Within r2SCAN+rVV10, Na3DyCl6 (P21/c) is found to have an E_form of -2.37 eV atom⁻¹.

Na2PdCl6 (R-3) was studied in HSE06+D3, where its computed minimum direct energy gap equals 2.92 eV, its D_calc equals 3.01 g/cm^3 and its energy relative to competing phases equals 12 meV per atom.

BaLa3Te4 (Pm-3m) was studied in r2SCAN+rVV10, where its computed E_g equals 0.00 eV.

Gd3O4Br (P4/mmm) was studied in r2SCAN, with faces that a learned potential relaxed and DFT didn't, where its 5 nm particle formation energy from slabs optimized with a machine learning potential rather than DFT equals -3.309 eV atom⁻¹.

Within DFT-r2SCAN, CaAuCl (R-3m) is found to have a total magnetic moment per atom of 0.00 Bohr magnetons per atom.

Within RPBE, a (101)-oriented LiLaSn surface (Pnma) is found to have a ΔE_ads of undissociated N2 at the RPBE level of -1.01 eV.

Within BEEF-vdW, Pt2CuAl (Fm-3m) (compare: structure) is found to have a formation energy calculated with the BEEF-vdW functional of -0.646 eV atom⁻¹, a Bayesian error estimate for the energy of formation (BEEF-vdW) of 0.062 eV atom⁻¹, a σ(ΔE) relative to the lower-energy polymorph reported in its trial of 14 meV per atom and an ensemble probability of being more stable than the lower-energy structure reported in its trial of 0.0 %.

Within DFT-PBE, LiPd (P-6m2) is found to have a total magnetic moment per atom of 0.00 Bohr magnetons per atom.

Within DFT-PBEsol, a 1.15 µm, 1×10¹⁵ cm⁻³ doped InP layer is found to have a formation enthalpy from the binaries of 0.0 meV per atom.

a (112)-oriented Pa3Bi surface (I4/mmm) was studied in r2SCAN+rVV10, where its electron work function equals 3.56 eV.

Within DFT-r2SCAN, kyawthuite (BiSbO4) (C2/c) is found to have an E_form of -1.52 eV atom⁻¹.

Within r2SCAN+rVV10, Ba2InNbO6 (Fm-3m) is found to have a D_calc of 6.77 g/cm^3, an energy relative to competing phases of -68 meV per atom and a cohesive energy of 6.08 eV atom⁻¹.